r²SCAN gives an N vacancy with added H near the interface of Si3N4 on the polar faces of Al0.25Ga0.75N (1.4 Å from interface 1 on the Al0.25Ga0.75N side, metal-face Al0.25Ga0.75N(0001) in contact with Si3N4) (remark: one site in one model; shallow levels aren't counted; the passivant doesn't stay bonded at the defect; its depth differs with its charge) an equilibrium charge state with E_F = E_VBM of Al0.25Ga0.75N of 2 e and a most stable defect charge when the Fermi energy is at the bottom of the Al0.25Ga0.75N conduction band of 0.00 e. HISS gives Al-vacancy defect near the interface between Al2O3 and Al0.25Ga0.75N(0001) (d = 6.0 Å from interface 1 into Al0.25Ga0.75N, (0001) Ga-face of Al0.25Ga0.75N abutting Al2O3, NN: 4 N) (remark: one site in one model; shallow levels aren't counted; the defect moves or rebonds away from this site; a broken-symmetry spin state) an equilibrium charge state with E_F = E_VBM of Al0.25Ga0.75N of 4 e and a most stable defect charge when the Fermi energy is at the bottom of the Al0.25Ga0.75N conduction band of -3 e.